Computed values

| formula | symmetry | method | remark | magnetic moment [Bohr magnetons per atom] |
|---|---|---|---|---|
| ZnGa2SiS6 | #5 | r2SCAN+rVV10 | - | 0.00 |
| Mn2Au3Sb3 | #160 | r2SCAN+rVV10 | - | 1.08 |
| Li6Tc3N6HF2 | #194 | HSE | - | 0.00 |
| CdMn3Se4 | Pmma | HSE | - | 0.00 |
| V2Au3P3 | C2/m | r2SCAN+rVV10 | the magnetic order is undecided | 0.03 |
| W3O8 | #2 | r2SCAN+U | the magnetic order is undecided | 0.00 |
| Sc3ZrCo3Pd4Sn4 | #160 | r²SCAN | the magnetic order is undecided | 0.10 |
| AlVSeS3 | #11 | r2SCAN+rVV10 | - | 0.00 |
| Mn14CoGe | #221 | r²SCAN | - | 0.60 |
| Sr2YBiSe5 | P-1 | r²SCAN | - | 0.00 |
| Rb4Pb3Sn | #82 | r2SCAN+rVV10 | - | 0.00 |
| alpha-quartz SiO2 | P3121 | r2SCAN+U | - | 0.00 |
| Y6Co13Cu5 | #38 | r²SCAN | the magnetic order is undecided | 0.66 |
| ScTi3Co3Pd9 | #164 | r²SCAN | the magnetic order is undecided | 0.22 |
| Ba3RhAs3 | #12 | r²SCAN | - | 0.00 |
| TiInC | C2/m | r²SCAN | - | 0.00 |
| NaV4O8 | #2 | r2SCAN+U | the magnetic order is undecided | 0.38 |
| CuHg3AlO5 | #7 | r2SCAN+rVV10 | - | 0.00 |
| ScSbN | #139 | r2SCAN+rVV10 | - | 0.00 |
| Zn3FeO4 | #115 | r2SCAN+U | - | 0.00 |
| WIrAl3Si | #38 | r²SCAN | - | 0.00 |
| Rh2RuTe6 | C2/m | r2SCAN+rVV10 | - | 0.00 |
| Ti2PN | P4/nmm | r2SCAN+rVV10 | - | 0.00 |
| Pr3Lu3CrSbTe | #189 | r²SCAN | 4f moments left out | 0.00 |
| ZnTa2O5 | #141 | r²SCAN | - | 0.00 |
| As2TeSe2 | #14 | r2SCAN+D4 | - | 0.00 |
| NaMgZnTa2N5 | #9 | HSE | - | 0.00 |
| La2ZnRhSe6 | #2 | r2SCAN+rVV10 | - | 0.00 |
| Ag2ZnSnS3 | #15 | r2SCAN+rVV10 | - | 0.00 |
| Mg2NbN3 | #40 | r²SCAN | - | 0.00 |
| BaTiS3 | Pna21 | r2SCAN+rVV10 | - | 0.00 |
| K4HgP2 | #166 | r2SCAN+rVV10 | - | 0.00 |